Simulation summary

r2SCAN+SOC gives the Ca-Pd-Zn-Ga compound CaPdZnGa (space group No. 160) a ΔH<sub>f</sub> of -0.57 eV atom⁻¹.